When the reaction Ru(CH2CHCHCH2)(PhEt)* → Ru(CH2CHCHCH2)* + PhEt* on Ru(10-15) precovered with 1.2 PhEt per nm² (1.69 nm² cell, PhEt: ethylbenzene) is calculated with optB88-vdW//rev-vdW-DF2 (remark: the same calculation in rev-vdW-DF2 missed its lab check on clean surfaces' barriers; the barrier may be too high, as the path starts above the reactants' lowest state; the saddle has no imaginary mode on a rigid slab), the energy of the transition state relative to the gas-phase reactant is -4.16 eV.
When the reaction HI* → H* + I* on Ir(111) precovered with 1.9 hfac per nm² (1.61 nm² cell, hfac: hexafluoroacetylacetonate) is calculated with optB88-vdW//rev-vdW-DF2 (remark: the same calculation in rev-vdW-DF2 missed its lab check on clean surfaces' barriers; any barrier to entering the layer is left out; the saddle is mainly another motion than the bond's breaking), the energy of the transition state relative to the gas-phase reactant is -0.77 eV.
When the reaction MoCp(CO)2(NO)* → Mo(cyclo[CCHCHCHCH])(CO)2(NO)* + H* on Mo(321) precovered with 1.8 (Cp) per nm² (1.67 nm² cell) is calculated with rev-vdW-DF2 (remark: this method missed its lab check on clean surfaces' barriers), the energy of the transition state relative to the gas-phase reactant is -4.72 eV and the energy of the transition state less that on the clean surface, both relative to the gas is 0.41 eV.